Task: estimate the r²SCAN result for Mg on Ga's site next to interstitial F in wurtzite GaN (P63mc) (charge -2).
Answer: Bader charge of N (one atom 2.0 Å from the defect's centre) -1.67 e, Bader charge of N (mean over 2 atoms 2.1 Å from the defect's centre) -1.71 e, Bader charge of Ga (mean over 2 atoms 2.4 Å from the defect's centre) 1.69 e, Bader charge of Ga (mean over 2 atoms 2.7 Å from the defect's centre) 1.61 e, Bader charge of N (one atom 3.0 Å from the defect's centre, the lower in value of 2 sorts there) -1.72 e and Bader charge of N (mean over 3 atoms 3.0 Å from the defect's centre, the higher in value of 2 sorts there) -1.60 e

Task: estimate the transition-state theory on r2SCAN+rVV10 result for the reaction Hf(NEtMe)4 → C12H31HfN4* + H* (by C-H scission; Hf(NEtMe)4 = tetrakis(ethylmethylamido)hafnium) at a full inhibitor layer of ethanol (bound by EtOH → C2H5O* + ½ H2; 5.7 per nm²) on clean Ru(0001) (1.57 nm² cell, gas at 10 Pa) (remark: not checked against measurements; a product has no bond to the surface, and might desorb; an unconfirmed saddle; assumes that the H is carried off; the inhibitors move aside, over an unknown barrier; with estimated vibrations).
Answer: log10 of the net rate per site in s⁻¹, ignoring competing reactions (150 °C) -18.0, log10 of the net rate per site in s⁻¹, ignoring competing reactions (250 °C) -15.9 and log10 of the net rate per site in s⁻¹, ignoring competing reactions (350 °C) -14.4

Task: estimate the PBEsol ΔSCF on r2SCAN+rVV10 geometries result for a Br atom (in BBr2; bonded to B) of reacted BBr3 (split into BBr2 (on Cu) and Br (on Cu)) on clean Cu(111) (coverage 1.14 per nm²) (remark: not checked against measurements; other products may be lower).
Answer: core-level Br 3d5/2 binding-energy shift (relative to Br bonded to B in gaseous BBr3, after adding the adsorbate-free surface's work function) -2.52 eV

Task: estimate the transition-state theory on r2SCAN+rVV10 result for HfCl4 adsorbed on a full inhibitor layer of aniline (bound by aniline + OH* → C6H6N* + H2O; 3.6 per nm²), less one molecule per cell, on wurtzite CoO(0001) with 5.7 bridging OH per nm² (a model of cobalt's native oxide) (1.40 nm² cell, gas at 10 Pa) (remark: not checked against measurements; with estimated vibrations).
Answer: log10 of the equilibrium fractional coverage by the intact molecule, ignoring reactions (250 °C) 0.0

Task: estimate the r2SCAN ΔSCF result for an O atom (neighbours Ga at 1.85 Å (which has 4 O), Ga at 1.88 Å (4 O), In at 2.12 Å (5 O); 3.12 Å from the defect) at an O vacancy (charge +2; the missing O was bonded to 1 In and 2 Ga; nearest metals Ga at 2.2 Å, In at 2.6 Å, Ga at 3.0 Å, Zn at 3.4 Å and In at 3.5 Å) in amorphous In-Ga-Zn oxide (In:Ga:Zn = 1:3:2) (remark: not checked against measurements; a learned potential made the glass; includes a lasting rearrangement of the glass; without the cell's charged background, about 0.2 eV higher per unit of positive charge).
Answer: core-level O 1s binding-energy shift (relative to its element's mean in the defect-free film) 0.29 eV

Task: estimate the harmonic transition-state theory on optB88-vdW//rev-vdW-DF2 result for the reaction CH3CH2CH2CH2* → CH3CH2CH2CH* + H* on Co(0001) (remark: the same calculation in rev-vdW-DF2 missed its lab check on barriers).
Answer: log10 of the forward rate constant in s⁻¹ (200 °C) 8.6, log10 of the forward rate constant in s⁻¹ (300 °C) 9.4, log10 of the forward rate constant in s⁻¹ (400 °C) 10.0 and log10 of the backward rate constant in s⁻¹ (300 °C, per site at unit coverages) 7.7

Q: What does B2GP-PLYP-D3(BJ)//ωB97X-D3(BJ) give for the splitting of a free HNO<sub>3</sub> molecule into neutral NO<sub>3</sub> and H fragments (parent molecule: nitric acid) (remark: not checked against measurements)?
A: The bond dissociation energy at 0 K is 4.30 eV.

Q: What does r²SCAN give for B substituting for Si at the coincidence interface of B20 CoSi(001) with Ta-terminated WC-type TaN(0001) (one solute atom per 1.54 nm², matched at 8:21 surface cells, rotated by 0°, TaN strained by -0.5% and -1.5%) (remark: not checked against measurements; an idealized interface, with no sites tried inside the TaN; the host has moments that may be an artifact; the interface was relaxed in a higher electronic state)?
A: The segregation energy from a substitutional site in bulk CoSi (negative if bound) (most stable site) is -1.51 eV.

Q: What does DD-PBE0 on HSE06 geometries give for the Fe<sub>In</sub> defect in bixbyite In<sub>2</sub>O<sub>3</sub> (Ia-3, no. 206) (charge +1, spin 2, on the In site with 6 O at a mean 2.19 Å, about C2 symmetry, nucleus: O with 3 In at 2.14 to 2.22 Å and 1 Fe at 2.15 Å, 2.15 Å from the atom with the most spin, mean of 2 alike)?
A: The isotropic ¹⁷O hyperfine coupling a is -15.0 MHz, the axial ¹⁷O hyperfine coupling b (A∥ = a + 2b) is -4.94 MHz, the quadrupole coupling eQVzz/h of ¹⁷O is 2.06 MHz and the net spin on the atom (in its Voronoi cell) is 0.131 electrons.

Task: estimate the HSE06 result for interstitial Fe in 4H-SiC (P63mc) (in its lowest form at each charge) (remark: not checked against measurements).
Answer: lowest principal value of the elastic dipole (positive if it expands the crystal) (charge 0) 12.2 eV, middle principal value of the elastic dipole (positive if it expands the crystal) (charge 0) 14.9 eV and highest principal value of the elastic dipole (positive if it expands the crystal) (charge 0) 14.9 eV

Q: What does r2SCAN on r2SCAN+rVV10 geometries give for an O atom (in ClMoO2; bonded to Mo, and to Si of the surface) of the adsorbed product of the step MoO2Cl2 → MoO2Cl* + Cl* on Si(100)-p(2×2) (clean, buckled dimers) (coverage 0.85 per nm²) (remark: the product may have lower forms)?
A: The Bader charge of O (ground state) is -1.35 e.

Task: estimate the CCSD(T)//ωB97X-D3(BJ) result for the gas-phase electron-impact dissociative ionization e + CHF=CH → F⁺ + C<sub>2</sub>H<sub>2</sub> + 2e (parent molecule: 2-fluorovinyl radical) (remark: not checked against measurements).
Answer: thermochemical threshold energy at 0 K 19.19 eV

Q: What does optB88-vdW//r2SCAN+rVV10 give for a full inhibitor layer of bis(dimethylamino)dimethylsilane (bound by SiMe2(NMe2)2 + H* → SiC4H12N* + C2H7N) on a-Al<sub>2</sub>O<sub>3</sub> slab with 7.2 surface OH per nm² (1.11 nm² cell, 1.8 molecules per nm²) (remark: r2SCAN+rVV10 missed its lab check on layers' densities and losses; one patch of a glass that a learned potential made; the full layer is bonded otherwise than a lone molecule; the slab has a lower form)?
A: The mean reaction energy per molecule is -1.42 eV and the reaction energy of putting back the most weakly held molecule is -1.44 eV.

Task: estimate the HSE06 (relaxed in HSE06) result for a single F-for-O substitution in amorphous-phase InGaZnO<sub>4</sub> (at an O site originally bonded to Ga at 1.83 Å, Ga at 1.85 Å, Zn at 1.96 Å, Fermi level at the conduction band minimum, against ½F2 and ½O2) (remark: a learned potential made the glass; not checked against measurements; one site in one model).
Answer: formation energy (charge +1) -0.18 eV

Q: What does GGA-PBEsol give for RP-structured Sr<sub>5</sub>Ti<sub>4</sub>O<sub>13</sub> ((001) film at 0% biaxial strain, space group Ccc2, the ideal Ruddlesden-Popper cell's axes a ≤ b, single domain at 0 K and fixed strain) (remark: the same calculation in r2SCAN+rVV10 missed its lab check; functionals disagree on whether it's polar; the cell is polar, so this may be a frozen ferroelectric's response)?
A: The lowest principal static permittivity is 51.3, the middle principal static permittivity is 880 and the highest principal static permittivity is 2920.

Task: estimate the HSE06 ΔSCF on r2SCAN+rVV10 geometries result for a surface As atom (bonded to 3 Ga; level with the surface's top heavy atom; one of 6 alike) of bare GaAs(110).
Answer: core-level As 3d5/2 binding-energy shift (relative to the substrate's own line) -0.21 eV